Calculated properties

compound; space group; case; theory; bulk elastic modulus [GPa]
tetragonal ReCoOsIr5; P4/nmm; -; DFT-r2SCAN; 347
rhombohedral CeScN2; R-3m; -; DFT-r2SCAN; 163
orthorhombic VTc3Ru2Rh2; Pmm2; -; DFT-r2SCAN; 304
hexagonal ReNi; P-6m2; -; DFT-PBE; 288
monoclinic NaAgMoO4; C2/m; -; DFT-r2SCAN; 51
Li3RhZn2; P4/mmm; no spin; DFT-r2SCAN; 33
EuHfO3; Imma; -; DFT-r2SCAN; 172
tetragonal Mn3Ga; -; -; DFT-r2SCAN; 102
tetragonal BaReN2; P4/mmm; -; DFT-r2SCAN; 142
tetragonal MnPt5As; P4/mmm; -; DFT-r2SCAN; 210
hexagonal V4WGaC4; P-6m2; non-spin-polarized; DFT-r2SCAN; 259
tetradymite-type Hf2PTe2; -; -; DFT-r2SCAN; 33